Simulation summary

Calculations on a neutral Fe-on-Ni antisite (site 3 of 3) in Fe$_3$CoPtNi$_3$ (Fmmm) (32-atom cell, μ$_i$ = μ$_i$(pure element)) with r2SCAN yield a formation energy of 0.34 eV.
With OFR2, we obtain for a neutral Sn monovacancy (next to 1 Ag and 6 Au) in Au$_5$Ag$_3$In$_6$Sn$_2$ (Pmm2) (32-atom cell, μ$_i$ = μ$_i$(pure element)) (remark: doubtful: it includes the strain energy of another functional's geometry) a formation energy of 1.11 eV.
With HSE06, we obtain for a neutral Cr monovacancy (8-fold site) in Mo$_4$Cr$_5$ (I4/mmm) (27-atom cell, Mo-rich growth conditions) (remark: doubtful: it includes the strain energy of another functional's geometry) a formation energy of 3.78 eV.
With SevenNet-0 (machine-learned potential), we obtain for a neutral B monovacancy in Eu$_3$B$_2$O$_6$ (R$\bar{3}$c) (44-atom cell, μ$_i$ = μ$_i$(pure element)) a formation energy of 1.02 eV.
With BEEF-vdW, we obtain for a neutral Se-on-Te antisite in Cu$_2$HgSnSe$_2$Te$_2$ (Fmm2) (32-atom cell, μ$_i$ = μ$_i$(pure element)) (remark: doubtful: it includes the strain energy of another functional's geometry) a formation energy of -0.47 eV.
Calculations on a neutral selenium monovacancy (next to 2 Mo and 1 Re) in ReMo₂TaSe₈ (#25) (24-site supercell, all Δμ = 0 relative to the elemental phases) with PET-OMat-S (machine-learned potential) (remark: doubtful: it includes the strain energy of another functional's geometry) yield a formation energy of 2.24 eV.
Calculations on a neutral La-on-Y antisite in LaYGaAl (F$\bar{4}$3m) (32-atom cell, μ$_i$ = μ$_i$(pure element)) with r2SCAN+SOC (remark: doubtful: it includes the strain energy of another functional's geometry) yield a formation energy of 0.23 eV.
Calculations on a neutral Ti monovacancy (14-fold site) in Ti$_3$W (Cmcm) (32-atom cell, W-rich growth conditions) with BEEF-vdW (remark: doubtful: it includes the strain energy of another functional's geometry) yield a formation energy of 2.02 eV.